G0W0 from r²SCAN (with r²SCAN's spin-orbit coupling added) predicts that Ta2AsO6F [Imma, No. 74] has a smallest direct bandgap in single-shot GW (G₀W₀) with spin–orbit effects of 3.03 eV and a theoretical difference between the direct and fundamental band gaps (G0W0+SOC) of 0.04 eV.

DFT-HSE06 predicts that pyrochlore Mn2In2O7 has a theoretical Eg^dir of 3.13 eV and a theoretical fundamental gap including spin–orbit effects of 2.63 eV.